{"compound": "Cd7S2Se6Sn", "space_group": "P1", "system": "neutral selenium-on-sulfur antisite defect (Se(S)) (next to 6 Cd), 32-atom cell, from the pure elements", "method": "LDA", "remark": "doubtful: it includes the strain energy of another functional's geometry", "formation enthalpy [eV]": 0.17}
{"compound": "strontium magnesium yttrium sulfide (Sr3MgY3S8)", "space_group": "R-3m", "system": "neutral yttrium vacancy defect (v(Y)), 30-atom cell, from the pure elements", "method": "PBEsol", "formation enthalpy [eV]": 5.76}
{"compound": "yttrium ruthenium iodide (Y6RuI10)", "space_group": "P-1", "system": "neutral iodine self-interstitial (I(i)), 34-atom cell, from the pure elements", "method": "LDA", "remark": "doubtful: it includes the strain energy of another functional's geometry", "formation enthalpy [eV]": -1.44}
{"compound": "Mg-Au-Al compound MgAu14Al", "space_group": "P4/mmm", "system": "neutral gold vacancy defect (v(Au)) (site 5 of 5), 32-atom cell, from the pure elements", "method": "LDA", "remark": "doubtful: it includes the strain energy of another functional's geometry", "formation enthalpy [eV]": 1.43}
{"compound": "S2Se8Sn3Ta2", "space_group": "P3m1", "system": "neutral selenium vacancy defect (v(Se)) (site 6 of 8), 45-atom cell, from the pure elements", "method": "HSE06+D3(BJ)", "remark": "doubtful: it includes the strain energy of another functional's geometry", "formation enthalpy [eV]": 1.75}
{"compound": "Y3GaN", "space_group": "Pm-3m", "system": "neutral Ga vacancy, 40-atom cell, from the pure elements", "method": "HSE06", "remark": "doubtful: it includes the strain energy of another functional's geometry", "formation enthalpy [eV]": 4.56}
{"compound": "ordered Sn0.4Ge0.6Te", "space_group": "Cm", "system": "neutral copper in an interstitial position (Cu(i)), 40-atom cell, from the pure elements", "method": "PET-OMat-S (machine-learned potential)", "formation enthalpy [eV]": 0.86}
{"compound": "Sr-Zn-Al compound SrZn2Al6", "space_group": "P4/mmm", "system": "neutral strontium vacancy defect (v(Sr)), 36-atom cell, from the pure elements", "method": "r2SCAN+SOC", "formation enthalpy [eV]": 2.57}